Formula & Symmetry & Theory & ΔEf [eV per atom] \\
\hline
BaW3Se3 & P63/m, No. 176 & PET-MAD-S 1.6 (machine-learned potential) & -0.75 \\